DFT results

Calculations on substitutional Cd on the Cu site in CuGa$_{3}$As$_{2}$Se$_{2}$ in P-4m2 (1 in 4) with PBEsol yield an a of 4.019 Å, a length of lattice vector c of 11.28 Å, an average distance from the dopant site to its 4 nearest neighbors of 2.604 Å and a relative change in mean atomic volume of 3.035 %.

Calculations on barium copper phosphide (BaCu$_{4}$P$_{2}$) in R-3m with AM05 yield a density of states within about 0.4 eV of the Fermi energy of 0.274 states/eV per atom.

Calculations on a neutral O interstitial in LaTiO3 in R-3c (30-atom cell) with r2SCAN yield a density of states within about 0.4 eV of the Fermi energy of 0.365 states/eV per atom.

Calculations on a two-dimensional crystal of Bi$_{2}$Sb$_{4}$S$_{3}$Te$_{6}$ in Cm (1 layer) with HLE16 (remark: doubtful) yield an EA of 5.44 eV.

With PBEsol, we obtain for the (001) intermetallic Sr$_{2}$Ag surface in C2/m (7.5 Å film) a computed VBM–CBM gap of 0.00 eV.

With HSEsol, we obtain for the (001) surface of TaTi2O6 in P42/mnm (4.5 Å film) a net magnetic moment μ of 0.11 μ_B/atom.

With r2SCAN, we obtain for the (010) LaCO surface in C2/m (4.0 Å film) an ionization potential of 5.14 eV.

Calculations on a neutral interstitial He atom in intermetallic WCr$_{4}$Al in F-43m (24-atom cell) with SCAN+rVV10 yield a density of states within about 0.4 eV of the Fermi energy of 0.630 states/eV per atom.